First-principles data

With SevenNet-l3i5 (machine-learned potential), we obtain for Pb2ZrSnO6 (space group I4mm) (remark: without LO-TO splitting) a highest optical phonon frequency at Γ of 746 1/cm.